Computed values

Calculations on an ordered monolayer of the alkene C14H28 (Si-H* + R-CH=CH2 → Si-CH2CH2R*, R = dodecyl) on H–Si(110) (one H on each surface Si) (areal density 3.19 nm⁻², 2-molecule supercell) with r2SCAN+rVV10 on rev-vdW-DF2 geometries (remark: this kind of calculation missed its lab check; such changes were mostly too negative) yield a coating-induced vacuum level shift without band bending of -0.54 eV.